Simulation summary

According to r2SCAN+rVV10, Nb2 Pd1 Se6 (No. 12) has an elastic constant C11 of 42.7 GPa, an elastic constant C12 of 12.6 GPa, an elastic constant C13 of 19.7 GPa, an elastic constant C22 of 147 GPa, an elastic constant C23 of 26.1 GPa and an elastic constant C33 of 138 GPa.

According to r2SCAN, Ge1 Rh1 Te1 (No. 14) has an elastic constant C11 of 211 GPa, an elastic constant C12 of 64.6 GPa, an elastic constant C13 of 66.3 GPa, an elastic constant C22 of 265 GPa, an elastic constant C23 of 62.0 GPa and an elastic constant C33 of 206 GPa.